Relaxed structures from a DFT study of an Al vacancy near the interface of pseudomorphic Al0.5Ga0.5N on GaN(0001)

They can include metastable forms and reference structures, such as a clean host or a free molecule. Learned potentials proposed many of the starting structures, and made any amorphous part.

A periodic cell (Al79Ga240N320, charge -2, net moment 1 μB), relaxed in HSE06:
639
Lattice="12.7344 11.0283 0 -12.7344 11.0283 0 0 0 25.6158" pbc="T T T"
N 0 1.838 0.73
N -4.779 4.596 0.687
N -1.592 4.597 0.732
N 1.585 4.592 0.682
N 4.777 4.584 0.713
N -6.371 7.351 0.687
N -3.185 7.353 0.733
N -0.01 7.353 0.682
N 3.175 7.361 0.714
N 6.378 7.36 0.679
N -11.142 10.107 0.731
N -7.962 10.105 0.683
N -4.773 10.107 0.732
N -1.596 10.109 0.684
N 1.589 10.117 0.729
N 4.773 10.115 0.686
N 7.965 10.117 0.728
N 11.142 10.109 0.685
N -9.555 12.857 0.682
N -6.363 12.86 0.728
N -3.184 12.864 0.687
N 0 12.871 0.733
N 3.181 12.87 0.688
N 6.369 12.872 0.732
N 9.549 12.869 0.687
N -4.773 15.62 0.685
N -1.588 15.625 0.732
N 1.59 15.624 0.688
N 4.777 15.627 0.732
N -3.175 18.384 0.728
N 0.001 18.379 0.688
N 3.186 18.382 0.732
Ga -3.189 3.675 1.335
Ga 0.005 3.679 1.343
Ga 3.179 3.672 1.317
Ga -4.782 6.431 1.336
Ga -1.587 6.437 1.345
Ga 1.586 6.431 1.318
Ga 4.778 6.435 1.307
Ga -9.546 9.194 1.347
Ga -6.373 9.188 1.333
Ga -3.178 9.193 1.347
Ga -0.005 9.188 1.328
Ga 3.187 9.194 1.333
Ga 6.363 9.192 1.323
Ga 9.555 9.194 1.342
Ga -11.139 11.949 1.344
Ga -7.965 11.944 1.327
Ga -4.77 11.949 1.345
Ga -1.597 11.944 1.333
Ga 4.77 11.946 1.332
Ga 11.137 11.945 1.332
Ga 1.596 11.952 1.346
Ga 7.964 11.952 1.345
Ga -6.364 14.706 1.333
Ga -3.189 14.701 1.331
Ga 0.004 14.709 1.349
Ga 3.178 14.703 1.335
Ga 6.371 14.709 1.349
Ga -4.777 17.458 1.323
Ga -1.587 17.465 1.346
Ga 1.587 17.46 1.336
Ga 4.78 17.466 1.35
Ga -0.006 20.216 1.334
N -3.187 3.676 3.299
N 0 3.677 3.305
N 3.18 3.674 3.289
N -4.779 6.433 3.3
N -1.592 6.435 3.306
N 1.588 6.432 3.289
N 4.777 6.434 3.283
N -9.549 9.192 3.307
N -6.37 9.189 3.299
N -3.182 9.191 3.307
N -0.003 9.19 3.296
N 3.184 9.193 3.299
N 6.365 9.192 3.293
N 9.553 9.192 3.304
N -11.142 11.948 3.305
N -7.962 11.945 3.295
N -4.773 11.947 3.305
N -1.593 11.946 3.298
N 4.773 11.949 3.298
N 11.139 11.946 3.298
N 1.593 11.951 3.306
N 7.96 11.951 3.306
N -6.365 14.704 3.298
N -3.184 14.703 3.297
N 0.002 14.707 3.308
N 3.181 14.705 3.3
N 6.368 14.707 3.308
N -4.776 17.46 3.293
N -1.589 17.463 3.307
N 1.59 17.461 3.3
N 4.777 17.464 3.308
N -0.003 20.218 3.299
Ga -0.002 1.838 3.928
Ga -4.775 4.596 3.935
Ga -1.593 4.595 3.929
Ga 1.593 4.597 3.924
Ga 4.774 4.597 3.914
Ga -6.367 7.354 3.936
Ga -3.184 7.352 3.93
Ga 0.002 7.353 3.928
Ga 3.184 7.351 3.914
Ga 6.365 7.352 3.918
Ga -11.145 10.11 3.929
Ga -7.959 10.111 3.933
Ga -4.777 10.109 3.93
Ga -1.59 10.11 3.933
Ga 1.591 10.108 3.925
Ga 4.775 10.109 3.926
Ga 7.957 10.109 3.926
Ga 11.142 10.11 3.933
Ga -9.55 12.869 3.927
Ga -6.369 12.867 3.924
Ga -3.183 12.867 3.932
Ga -0.001 12.866 3.93
Ga 3.184 12.867 3.933
Ga 6.365 12.866 3.93
Ga 9.551 12.867 3.933
Ga -4.776 15.624 3.926
Ga -1.594 15.623 3.93
Ga 1.592 15.625 3.936
Ga 4.774 15.624 3.932
Ga -3.186 18.38 3.926
Ga 0 18.382 3.934
Ga 3.182 18.381 3.932
N -0.001 1.838 5.89
N -4.776 4.596 5.895
N -1.593 4.595 5.891
N 1.591 4.595 5.887
N 4.774 4.596 5.881
N -6.368 7.353 5.895
N -3.185 7.352 5.892
N -0.001 7.353 5.89
N 3.183 7.352 5.881
N 6.366 7.352 5.883
N -11.144 10.109 5.891
N -7.96 10.109 5.893
N -4.777 10.109 5.892
N -1.593 10.11 5.893
N 1.59 10.11 5.888
N 4.775 10.11 5.888
N 7.958 10.11 5.889
N 11.142 10.11 5.893
N -9.551 12.866 5.889
N -6.369 12.866 5.888
N -3.184 12.866 5.893
N -0.001 12.867 5.892
N 3.183 12.868 5.894
N 6.366 12.867 5.892
N 9.55 12.867 5.894
N -4.776 15.623 5.888
N -1.593 15.623 5.892
N 1.591 15.624 5.895
N 4.774 15.624 5.894
N -3.185 18.381 5.889
N 0 18.381 5.894
N 3.182 18.381 5.894
Ga -3.184 3.677 6.525
Ga 0 3.677 6.521
Ga 3.184 3.678 6.517
Ga -4.776 6.434 6.526
Ga -1.592 6.434 6.523
Ga 1.593 6.434 6.517
Ga 4.774 6.433 6.514
Ga -9.552 9.191 6.525
Ga -6.368 9.192 6.525
Ga -3.185 9.191 6.524
Ga 0 9.19 6.522
Ga 3.183 9.189 6.517
Ga 6.366 9.189 6.518
Ga 9.549 9.19 6.522
Ga -11.143 11.948 6.522
Ga -7.96 11.949 6.522
Ga -4.777 11.948 6.523
Ga -1.593 11.948 6.524
Ga 1.59 11.946 6.523
Ga 4.775 11.946 6.523
Ga 7.957 11.947 6.523
Ga 11.142 11.948 6.524
Ga -6.37 14.705 6.517
Ga -3.186 14.705 6.522
Ga -0.002 14.704 6.525
Ga 3.183 14.705 6.526
Ga 6.366 14.704 6.526
Ga -4.778 17.462 6.518
Ga -1.594 17.462 6.523
Ga 1.591 17.462 6.526
Ga 4.774 17.462 6.527
Ga -0.001 20.219 6.525
N -3.185 3.676 8.482
N -0.002 3.676 8.482
N 3.183 3.676 8.476
N -4.777 6.434 8.484
N -1.593 6.433 8.483
N 1.591 6.433 8.476
N 4.774 6.433 8.476
N -9.552 9.19 8.485
N -6.368 9.191 8.483
N -3.185 9.19 8.485
N -0.001 9.19 8.48
N 3.182 9.19 8.479
N 6.366 9.19 8.476
N 9.549 9.19 8.482
N -11.144 11.947 8.483
N -7.96 11.948 8.48
N -4.777 11.947 8.483
N -1.593 11.947 8.482
N 1.59 11.947 8.483
N 4.774 11.947 8.48
N 7.957 11.947 8.483
N 11.141 11.948 8.482
N -6.369 14.704 8.478
N -3.185 14.705 8.48
N -0.002 14.704 8.485
N 3.182 14.705 8.484
N 6.365 14.705 8.486
N -4.777 17.462 8.476
N -1.593 17.461 8.484
N 1.591 17.462 8.484
N 4.774 17.462 8.487
N -0.001 20.219 8.482
Ga -0.002 1.838 9.118
Ga -4.775 4.596 9.117
Ga -1.593 4.595 9.118
Ga 1.593 4.596 9.112
Ga 4.773 4.595 9.114
Ga -6.367 7.354 9.118
Ga -3.185 7.352 9.12
Ga 0.001 7.353 9.114
Ga 3.182 7.351 9.114
Ga 6.366 7.352 9.111
Ga -11.145 10.11 9.119
Ga -7.959 10.111 9.117
Ga -4.778 10.11 9.12
Ga -1.591 10.11 9.116
Ga 1.59 10.108 9.117
Ga 4.775 10.108 9.113
Ga 7.955 10.108 9.117
Ga 11.142 10.11 9.116
Ga -9.551 12.868 9.114
Ga -6.37 12.867 9.117
Ga -3.184 12.867 9.115
Ga -0.002 12.865 9.119
Ga 3.183 12.866 9.116
Ga 6.365 12.865 9.118
Ga 9.55 12.867 9.116
Ga -4.777 15.625 9.113
Ga -1.595 15.623 9.118
Ga 1.591 15.624 9.118
Ga 4.773 15.623 9.121
Ga -3.188 18.38 9.117
Ga -0.001 18.381 9.117
Ga 3.181 18.381 9.121
N -0.004 1.836 11.076
N -4.775 4.596 11.073
N -1.596 4.594 11.076
N 1.593 4.596 11.067
N 4.771 4.594 11.07
N -6.367 7.354 11.074
N -3.187 7.351 11.078
N 0.001 7.353 11.069
N 3.179 7.35 11.07
N 6.367 7.353 11.065
N -11.147 10.108 11.078
N -7.958 10.111 11.072
N -4.779 10.108 11.078
N -1.591 10.11 11.071
N 1.588 10.107 11.074
N 4.776 10.11 11.068
N 7.954 10.107 11.074
N 11.143 10.11 11.071
N -9.55 12.868 11.069
N -6.371 12.865 11.074
N -3.183 12.867 11.07
N -0.004 12.865 11.077
N 3.184 12.868 11.071
N 6.363 12.865 11.077
N 9.551 12.867 11.072
N -4.775 15.624 11.067
N -1.596 15.622 11.076
N 1.592 15.625 11.073
N 4.771 15.622 11.079
N -3.188 18.379 11.074
N 0 18.382 11.072
N 3.179 18.379 11.079
Ga -3.187 3.674 11.719
Ga 0.002 3.678 11.706
Ga 3.181 3.676 11.717
Ga -4.779 6.432 11.72
Ga -1.59 6.434 11.707
Ga 1.59 6.432 11.717
Ga 4.775 6.434 11.704
Ga -9.551 9.193 11.709
Ga -6.371 9.19 11.72
Ga -3.183 9.192 11.708
Ga -0.003 9.188 11.718
Ga 3.184 9.189 11.705
Ga 6.363 9.187 11.716
Ga 9.55 9.191 11.707
Ga -11.142 11.95 11.707
Ga -7.963 11.948 11.718
Ga -4.776 11.95 11.707
Ga -1.596 11.946 11.719
Ga 1.592 11.947 11.707
Ga 4.771 11.944 11.717
Ga 7.959 11.947 11.707
Ga 11.139 11.946 11.719
Ga -6.369 14.707 11.705
Ga -3.189 14.703 11.717
Ga -0.001 14.705 11.708
Ga 3.179 14.702 11.719
Ga 6.368 14.704 11.708
Ga -4.781 17.46 11.716
Ga -1.593 17.462 11.707
Ga 1.587 17.46 11.72
Ga 4.776 17.463 11.709
Ga -0.005 20.218 11.719
N -3.215 3.659 13.683
N 0.029 3.694 13.655
N 3.152 3.659 13.677
N -4.807 6.416 13.684
N 1.561 6.416 13.677
N -1.562 6.451 13.658
N 4.804 6.45 13.65
N -9.521 9.209 13.66
N -6.399 9.174 13.684
N -3.154 9.209 13.659
N -0.031 9.172 13.68
N 3.213 9.207 13.653
N 6.335 9.171 13.677
N 9.579 9.208 13.656
N -7.991 11.93 13.68
N -1.623 11.929 13.683
N 4.744 11.93 13.679
N 11.11 11.929 13.682
N -11.113 11.966 13.658
N -4.746 11.966 13.658
N 1.621 11.965 13.658
N 7.988 11.965 13.657
N -6.339 14.722 13.653
N -3.215 14.686 13.679
N 0.029 14.722 13.659
N 3.152 14.687 13.683
N 6.396 14.722 13.66
N -4.808 17.444 13.677
N 1.56 17.445 13.684
N -1.563 17.479 13.658
N 4.805 17.48 13.661
N -0.032 20.201 13.683
Ga 0.001 1.841 14.284
Al -4.778 4.594 14.269
Ga -1.588 4.596 14.283
Al 1.591 4.595 14.269
Ga 4.776 4.6 14.288
Al 6.361 7.349 14.272
Al -6.369 7.353 14.27
Ga -3.18 7.354 14.283
Al 0.001 7.351 14.27
Ga 3.188 7.351 14.288
Ga -11.142 10.113 14.284
Al -7.962 10.112 14.271
Ga -4.773 10.113 14.284
Al -1.592 10.108 14.271
Ga 1.595 10.108 14.284
Al 4.772 10.106 14.267
Ga 7.958 10.108 14.284
Al 11.137 10.108 14.271
Al -9.553 12.869 14.271
Ga -6.367 12.871 14.285
Al -3.186 12.866 14.27
Ga 0.002 12.867 14.284
Al 3.181 12.864 14.269
Ga 6.368 12.865 14.284
Al 9.547 12.864 14.27
Al -4.78 15.623 14.267
Ga -1.593 15.625 14.284
Al 1.588 15.622 14.269
Ga 4.777 15.624 14.283
Ga -3.186 18.382 14.284
Al -0.005 18.38 14.27
Ga 3.184 18.384 14.284
N 0.026 1.854 16.236
N -4.81 4.577 16.162
N -1.565 4.611 16.235
N 1.556 4.575 16.154
N 4.803 4.613 16.232
N -6.401 7.335 16.163
N -0.033 7.334 16.158
N 6.33 7.331 16.157
N -3.156 7.369 16.237
N 3.213 7.367 16.232
N -11.117 10.126 16.237
N -7.993 10.092 16.164
N -4.747 10.126 16.238
N -1.623 10.09 16.163
N 1.619 10.126 16.233
N 4.74 10.092 16.152
N 7.986 10.126 16.233
N 11.106 10.089 16.163
N -9.584 12.847 16.159
N -3.216 12.847 16.161
N 3.15 12.848 16.161
N 9.516 12.848 16.162
N -6.34 12.882 16.234
N 0.028 12.883 16.237
N 6.394 12.883 16.236
N -4.808 15.602 16.152
N -1.565 15.64 16.236
N 1.558 15.605 16.162
N 4.803 15.641 16.238
N -3.157 18.398 16.233
N -0.035 18.362 16.162
N 3.211 18.398 16.238
Ga -3.193 3.67 16.812
Al 0.009 3.681 16.808
Ga 3.175 3.677 16.825
Ga -4.784 6.429 16.811
Al -1.582 6.437 16.807
Ga 1.588 6.426 16.825
Al 4.778 6.435 16.838
Al -9.547 9.197 16.808
Ga -6.378 9.189 16.812
Al -3.176 9.194 16.808
Ga -0.004 9.181 16.818
Al 3.191 9.188 16.816
Ga 6.351 9.18 16.818
Al 9.549 9.19 16.813
Ga -7.97 11.95 16.818
Ga -1.602 11.941 16.813
Al 1.598 11.947 16.809
Ga 4.764 11.935 16.814
Al 7.962 11.946 16.809
Ga 11.131 11.941 16.813
Al -11.137 11.954 16.808
Al -4.772 11.954 16.81
Al -6.365 14.713 16.816
Ga -3.2 14.701 16.814
Al 0.002 14.708 16.807
Ga 3.172 14.697 16.811
Al 6.372 14.706 16.806
Ga -4.793 17.454 16.818
Al -1.593 17.466 16.809
Ga 1.579 17.457 16.811
Al 4.78 17.466 16.806
Ga -0.014 20.214 16.813
N 0.024 3.69 18.697
N -1.562 6.452 18.695
N 4.809 6.452 18.713
N -9.518 9.211 18.699
N -3.148 9.208 18.699
N 3.222 9.221 18.688
N 9.578 9.207 18.701
N -11.114 11.963 18.696
N -4.738 11.964 18.698
N 1.626 11.972 18.697
N 7.991 11.97 18.698
N -6.322 14.722 18.688
N 0.036 14.726 18.698
N 6.399 14.728 18.698
N -1.557 17.481 18.697
N 4.808 17.484 18.698
N -3.22 3.659 18.766
N 3.137 3.654 18.758
N -4.81 6.416 18.767
N 1.551 6.404 18.758
N -6.399 9.173 18.768
N -0.028 9.171 18.77
N 6.328 9.184 18.753
N -7.991 11.931 18.77
N -1.62 11.927 18.768
N 4.743 11.938 18.767
N 11.106 11.927 18.768
N -3.209 14.681 18.767
N 3.151 14.691 18.767
N -4.801 17.431 18.753
N 1.561 17.445 18.767
N -0.036 20.199 18.768
Ga 0.007 1.842 19.341
Al -4.783 4.593 19.338
Ga -1.582 4.601 19.34
Al 1.588 4.593 19.342
Al -6.374 7.352 19.338
Ga -3.172 7.355 19.34
Ga -11.139 10.117 19.341
Al -7.966 10.113 19.342
Ga -4.764 10.117 19.341
Al -1.591 10.102 19.342
Al 4.766 10.101 19.343
Al 11.127 10.102 19.341
Al -3.189 12.861 19.341
Ga 0.011 12.871 19.34
Al 3.177 12.863 19.34
Ga 6.375 12.869 19.34
Al 9.54 12.862 19.339
Al -4.788 15.62 19.344
Ga -1.587 15.63 19.341
Al 1.584 15.622 19.338
Ga 4.783 15.63 19.338
Al -0.011 18.376 19.339
Ga 3.191 18.389 19.339
Ga 4.785 4.617 19.429
Al 0.004 7.342 19.35
Ga 3.208 7.349 19.429
Al 6.355 7.346 19.401
Ga 1.615 10.106 19.354
Ga 7.951 10.105 19.358
Al -9.559 12.874 19.351
Ga -6.359 12.888 19.354
Ga -3.193 18.378 19.358
N -4.815 4.579 21.231
N 1.538 4.564 21.23
N -6.407 7.333 21.23
N -0.093 7.33 21.233
N 6.532 7.449 21.195
N -7.994 10.082 21.232
N -1.628 10.09 21.233
N 4.736 10.11 21.234
N 11.109 10.09 21.232
N -9.618 12.794 21.233
N -3.208 12.839 21.233
N 3.149 12.863 21.233
N 9.517 12.862 21.231
N -4.797 15.59 21.234
N 1.56 15.608 21.231
N -0.02 18.355 21.231
N 0.02 1.848 21.302
N 4.809 4.354 21.273
N -1.571 4.61 21.302
N -3.17 7.364 21.301
N 2.993 7.501 21.273
N -11.123 10.109 21.302
N -4.736 10.108 21.301
N 1.595 10.187 21.306
N 8.011 10.175 21.308
N -6.301 12.828 21.307
N 0.025 12.902 21.3
N 6.396 12.898 21.301
N -1.555 15.641 21.301
N 4.806 15.648 21.3
N -3.103 18.397 21.308
N 3.217 18.398 21.3
Ga 3.186 3.668 21.846
Ga 1.589 6.439 21.846
Ga -3.194 3.675 21.866
Al 0.006 3.679 21.865
Ga -4.793 6.429 21.867
Al -1.602 6.434 21.869
Al -9.547 9.196 21.866
Ga -6.377 9.188 21.864
Al -3.171 9.185 21.867
Ga 0.005 9.176 21.854
Al 3.168 9.196 21.857
Ga 6.356 9.163 21.854
Al 9.544 9.189 21.859
Al -11.15 11.935 21.868
Al -4.753 11.93 21.87
Ga -1.595 11.94 21.865
Ga 4.765 11.939 21.864
Ga 11.125 11.94 21.864
Ga -7.97 11.956 21.853
Al 1.59 11.975 21.87
Al 7.967 11.965 21.868
Al -6.371 14.687 21.856
Ga -3.197 14.7 21.863
Al 0.003 14.715 21.869
Ga 3.175 14.704 21.867
Al 6.37 14.712 21.868
Ga -4.806 17.466 21.854
Al -1.576 17.464 21.868
Ga 1.587 17.458 21.867
Al 4.78 17.469 21.868
Ga -0.018 20.205 21.865
N 3.13 3.638 23.829
N -3.222 3.661 23.83
N 0.025 3.691 23.767
N -4.815 6.415 23.83
N 1.533 6.406 23.83
N -1.571 6.45 23.77
N -9.517 9.209 23.766
N -6.4 9.17 23.828
N -3.146 9.206 23.767
N -0.034 9.172 23.826
N 3.212 9.238 23.771
N 6.339 9.195 23.836
N 9.586 9.213 23.765
N -7.993 11.924 23.825
N -1.62 11.927 23.829
N 4.741 11.94 23.831
N 11.103 11.928 23.829
N -11.119 11.956 23.769
N -4.728 11.955 23.77
N 1.625 11.985 23.771
N 7.995 11.984 23.769
N -6.312 14.704 23.771
N -3.209 14.68 23.831
N 0.039 14.73 23.768
N 3.151 14.693 23.83
N 6.4 14.732 23.767
N -4.786 17.436 23.836
N 1.563 17.444 23.83
N -1.543 17.478 23.77
N 4.81 17.485 23.766
N -0.037 20.195 23.83
N 4.809 6.453 24.032
Ga 4.778 4.546 24.335
Ga 3.143 7.379 24.336
Ga 0.001 1.84 24.387
Al -4.781 4.596 24.4
Ga -1.588 4.598 24.389
Al 1.586 4.592 24.388
Al -0.011 7.348 24.389
Al -6.372 7.353 24.4
Ga -3.182 7.353 24.392
Al 6.416 7.381 24.372
Ga -11.142 10.108 24.39
Al -7.963 10.11 24.394
Ga -4.766 10.107 24.391
Al -1.591 10.105 24.394
Ga 1.593 10.123 24.382
Al 4.773 10.112 24.393
Ga 7.966 10.123 24.38
Al 11.135 10.106 24.395
Al -9.561 12.858 24.389
Ga -6.356 12.86 24.381
Al -3.182 12.862 24.398
Ga 0.005 12.875 24.392
Al 3.181 12.87 24.399
Ga 6.371 12.874 24.389
Al 9.546 12.869 24.4
Al -4.776 15.62 24.392
Ga -1.586 15.627 24.389
Al 1.589 15.625 24.401
Ga 4.781 15.63 24.391
Ga -3.17 18.382 24.38
Al -0.001 18.378 24.401
Ga 3.19 18.386 24.391
